[DFT (r2SCAN)] ZrGaAl2 (I4/mmm): formation energy = -0.53 eV/atom
[HSE12s+SOC] HfTa2CN2 (I4mm): density of states within about 0.2 eV of the Fermi level = 0.235 states/eV per atom